tetragonal Zr2SiGeO8 (I-4m2, No. 119) / r²SCAN-L / volume 11.4 Å³/atom